Simulation summary

InNb3 (space group #123) by r2SCAN (remark: doubtful) → density of electronic states g(E) within roughly 0.2 eV on either side of the Fermi level 0.605 states/eV per atom, ⟨vF⟩ 3.111 10⁵ m/s